crystal & space group & theory & result \\
\hline
Li3MnZr2Se6 & C2/m & r2SCAN meta-GGA & electrons per atom (filled shells, Mn 3d) 5.4; band centre from the Fermi level (filled shells, Mn 3d) -3.85 eV; electrons per atom (filled shells, Zr 4d) 2.7; electrons per atom (filled shells, Se 4p) 4.9; band centre from the Fermi level (filled shells, Se 4p) -3.96 eV \\
Cu$_4$In & Imma & r2SCAN meta-GGA & electrons per atom (filled shells, Cu 3d) 9.8; band centre from the Fermi level (filled shells, Cu 3d) -3.13 eV; electrons per atom (filled shells, In 5s) 1.3; band centre from the Fermi level (filled shells, In 5s) -6.38 eV; electrons per atom (filled shells, In 5p) 2.8; band centre from the Fermi level (filled shells, In 5p) -3.74 eV \\
AgAu$_3$Ga$_2$ & C2/c & r2SCAN meta-GGA & electrons per atom (filled shells, Ga 4p) 2.4; band centre from the Fermi level (filled shells, Ga 4p) -4.09 eV \\
Cs2HfTe3 & Cmcm & r2SCAN+rVV10 & electrons per atom (filled shells, Cs 5p) 6.0; band centre from the valence band top (filled shells, Cs 5p) -8.74 eV; electrons per atom (filled shells, Hf 5d) 2.8; electrons per atom (filled shells, Te 5s) 1.8; band centre from the valence band top (filled shells, Te 5s) -10.33 eV; electrons per atom (filled shells, Te 5p) 4.8 \\
Mg$_2$Rh$_5$B$_2$Sb & P4/mbm & r2SCAN meta-GGA & electrons per atom (filled shells, Sb 5p) 3.3; band centre from the Fermi level (filled shells, Sb 5p) -5.19 eV \\
LaIn$_6$Bi & Cmmm & r2SCAN meta-GGA & electrons per atom (filled shells, La 5d) 2.3; band centre from the Fermi level (filled shells, La 5d) -2.35 eV; electrons per atom (filled shells, La 4f) 0.2; band centre from the Fermi level (filled shells, La 4f) -1.20 eV; electrons per atom (filled shells, In 5s) 1.3; band centre from the Fermi level (filled shells, In 5s) -4.84 eV \\
C12H12CoS & C2 & r2SCAN+rVV10 & electrons per atom (filled shells, Co 3d) 7.7; band centre from the valence band top (filled shells, Co 3d) -1.58 eV; electrons per atom (filled shells, C 2p) 3.1; electrons per atom (filled shells, H 1s) 0.7; band centre from the valence band top (filled shells, H 1s) -7.15 eV; electrons per atom (filled shells, S 3p) 4.3 \\
Ni$_3$Cu & Pmm2 & r2SCAN meta-GGA & electrons per atom (filled shells, Ni 3d) 8.8; band centre from the Fermi level (filled shells, Ni 3d) -2.10 eV; electrons per atom (filled shells, Cu 3d) 9.8; band centre from the Fermi level (filled shells, Cu 3d) -3.04 eV \\
AcZrAsO$_2$ & Cmcm & r2SCAN meta-GGA & electrons per atom (filled shells, Ac 6d) 1.2; band centre from the Fermi level (filled shells, Ac 6d) -3.66 eV; electrons per atom (filled shells, Ac 5f) 0.4; band centre from the Fermi level (filled shells, Ac 5f) -3.12 eV; electrons per atom (filled shells, Zr 4d) 2.4; band centre from the Fermi level (filled shells, Zr 4d) -3.28 eV \\
AcPdPtO6 & P-31c & r2SCAN meta-GGA & electrons per atom (filled shells, Ac 5f) 0.4; band centre from the Fermi level (filled shells, Ac 5f) -2.96 eV; electrons per atom (filled shells, O 2p) 4.7; band centre from the Fermi level (filled shells, O 2p) -3.23 eV \\
ordered SrIn$_{0.5}$Ga$_2$Al$_{1.5}$ & P-4m2 & r2SCAN meta-GGA & electrons per atom (filled shells, In 5s) 1.0; band centre from the Fermi level (filled shells, In 5s) -6.27 eV; electrons per atom (filled shells, In 5p) 2.1; band centre from the Fermi level (filled shells, In 5p) -3.89 eV; electrons per atom (filled shells, Ga 4s) 1.1; band centre from the Fermi level (filled shells, Ga 4s) -6.71 eV \\
monoclinic C14H6AgN7O3 & Cm & r2SCAN+rVV10 & electrons per atom (filled shells, N 2p) 3.2; band centre from the valence band top (filled shells, N 2p) -4.55 eV; electrons per atom (filled shells, H 1s) 0.6; band centre from the valence band top (filled shells, H 1s) -6.67 eV \\
La$_8$CoRhIr$_2$ & P2/m & r2SCAN meta-GGA & electrons per atom (filled shells, Rh 4d) 8.3; band centre from the Fermi level (filled shells, Rh 4d) -2.81 eV; electrons per atom (filled shells, Ir 5d) 8.0; band centre from the Fermi level (filled shells, Ir 5d) -2.99 eV \\
La$_2$Pd$_4$Ga$_3$Sb & P-4m2 & r2SCAN meta-GGA & electrons per atom (filled shells, Ga 4s) 1.2; band centre from the Fermi level (filled shells, Ga 4s) -6.56 eV; electrons per atom (filled shells, Ga 4p) 2.1; band centre from the Fermi level (filled shells, Ga 4p) -2.73 eV; electrons per atom (filled shells, Sb 5s) 1.5; band centre from the Fermi level (filled shells, Sb 5s) -10.07 eV \\
Mg2NiRuSb2 & Ibam & r2SCAN meta-GGA & electrons per atom (filled shells, Ni 3d) 9.0; band centre from the Fermi level (filled shells, Ni 3d) -1.99 eV; electrons per atom (filled shells, Ru 4d) 7.8; band centre from the Fermi level (filled shells, Ru 4d) -2.44 eV; electrons per atom (filled shells, Sb 5s) 1.7; band centre from the Fermi level (filled shells, Sb 5s) -10.20 eV \\
Li$_2$SrSnS$_4$ & I-42m & r2SCAN meta-GGA & electrons per atom (filled shells, Sn 5s) 1.1; band centre from the valence band top (filled shells, Sn 5s) -7.98 eV; electrons per atom (filled shells, Sn 5p) 2.0; electrons per atom (filled shells, S 3p) 5.0; band centre from the valence band top (filled shells, S 3p) -1.69 eV \\
LaIrAuGa2 & P4/nmm & r2SCAN meta-GGA & electrons per atom (filled shells, Au 5d) 9.6; band centre from the Fermi level (filled shells, Au 5d) -4.91 eV; electrons per atom (filled shells, Ga 4s) 1.2; band centre from the Fermi level (filled shells, Ga 4s) -6.72 eV; electrons per atom (filled shells, Ga 4p) 2.1; band centre from the Fermi level (filled shells, Ga 4p) -3.15 eV \\
Nb$_3$SIBr$_6$ & P3m1 & r2SCAN+rVV10 & electrons per atom (filled shells, Nb 4d) 4.0; band centre from the valence band top (filled shells, Nb 4d) -2.49 eV; electrons per atom (filled shells, S 3p) 4.3; band centre from the valence band top (filled shells, S 3p) -3.08 eV; electrons per atom (filled shells, I 5p) 5.2; band centre from the valence band top (filled shells, I 5p) -2.71 eV \\
Sc2V4Ga3N3 & C2/c & r2SCAN meta-GGA & electrons per atom (filled shells, Sc 3d) 1.7; band centre from the Fermi level (filled shells, Sc 3d) -2.78 eV; electrons per atom (filled shells, V 3d) 3.7; band centre from the Fermi level (filled shells, V 3d) -2.33 eV; electrons per atom (filled shells, Ga 4s) 1.1; band centre from the Fermi level (filled shells, Ga 4s) -7.07 eV \\
ScGaO$_3$ & R-3 & r2SCAN meta-GGA & electrons per atom (filled shells, Sc 3d) 1.2; band centre from the valence band top (filled shells, Sc 3d) -2.24 eV; electrons per atom (filled shells, Ga 4s) 0.5; band centre from the valence band top (filled shells, Ga 4s) -5.22 eV; electrons per atom (filled shells, Ga 4p) 0.7; band centre from the valence band top (filled shells, Ga 4p) -3.16 eV \\
MFM-300(V) (C$_{16}$H$_8$O$_{10}$V$_2$) & - & r2SCAN+rVV10 & electrons per atom (filled shells, O 2p) 4.7; band centre from the valence band top (filled shells, O 2p) -5.03 eV \\
AgRhS$_2$ & R-3m & r2SCAN meta-GGA & electrons per atom (filled shells, Ag 4d) 9.8; band centre from the valence band top (filled shells, Ag 4d) -3.72 eV; electrons per atom (filled shells, Rh 4d) 7.8; band centre from the valence band top (filled shells, Rh 4d) -2.42 eV; electrons per atom (filled shells, S 3p) 4.5; band centre from the valence band top (filled shells, S 3p) -3.55 eV \\
SrU$_2$S$_5$ & P2$_1$/c & r2SCAN meta-GGA & electrons per atom (filled shells, U 6d) 2.3; electrons per atom (filled shells, U 5f) 2.9; band centre from the valence band top (filled shells, U 5f) -0.98 eV; electrons per atom (filled shells, S 3p) 4.6; band centre from the valence band top (filled shells, S 3p) -3.00 eV \\
Ti12Al3Ge & Pmmm & r2SCAN meta-GGA & electrons per atom (filled shells, Ge 4p) 3.4; band centre from the Fermi level (filled shells, Ge 4p) -3.24 eV \\
CdCrPa$_2$O$_8$ & I-4 & r2SCAN meta-GGA & electrons per atom (filled shells, Cd 4d) 9.9; band centre from the valence band top (filled shells, Cd 4d) -7.40 eV; electrons per atom (filled shells, Cr 3d) 3.9; band centre from the valence band top (filled shells, Cr 3d) -3.37 eV; electrons per atom (filled shells, Pa 6d) 1.5; band centre from the valence band top (filled shells, Pa 6d) -4.55 eV \\
rhombohedral Ac2LiSe6U & R3, No. 146 & r2SCAN+rVV10 & electrons per atom (filled shells, Se 4p) 4.5; band centre from the valence band top (filled shells, Se 4p) -1.82 eV \\
Cs$_2$CoSiO$_4$ & Cmc2$_1$ & r2SCAN+U & electrons per atom (filled shells, O 2p) 5.2; band centre from the valence band top (filled shells, O 2p) -2.77 eV \\
Rb$_4$KCd$_3$F$_{12}$ & Im-3m & r2SCAN meta-GGA & electrons per atom (filled shells, F 2p) 5.8; band centre from the Fermi level (filled shells, F 2p) -1.79 eV \\
C$_{14}$H$_{11}$NO$_2$ & P-1 & r2SCAN+rVV10 & electrons per atom (filled shells, C 2p) 2.7; band centre from the valence band top (filled shells, C 2p) -4.85 eV; electrons per atom (filled shells, H 1s) 0.7; band centre from the valence band top (filled shells, H 1s) -5.50 eV; electrons per atom (filled shells, O 2p) 4.5; band centre from the valence band top (filled shells, O 2p) -3.79 eV \\
Sc$_6$FeIn$_2$ & P-62m & r2SCAN meta-GGA & electrons per atom (filled shells, In 5p) 2.9; band centre from the Fermi level (filled shells, In 5p) -1.81 eV \\
Mg$_2$Ag$_7$InSb$_2$ & Cmmm & r2SCAN meta-GGA & electrons per atom (filled shells, Ag 4d) 9.8; band centre from the Fermi level (filled shells, Ag 4d) -4.97 eV; electrons per atom (filled shells, In 5s) 1.4; band centre from the Fermi level (filled shells, In 5s) -5.87 eV; electrons per atom (filled shells, In 5p) 2.5; band centre from the Fermi level (filled shells, In 5p) -3.36 eV \\
Np2ONS & P3m1 & r2SCAN meta-GGA & electrons per atom (filled shells, Np 6d) 1.5; band centre from the valence band top (filled shells, Np 6d) -4.24 eV; electrons per atom (filled shells, Np 5f) 4.0; band centre from the valence band top (filled shells, Np 5f) -0.88 eV; electrons per atom (filled shells, O 2p) 4.6; band centre from the valence band top (filled shells, O 2p) -5.08 eV \\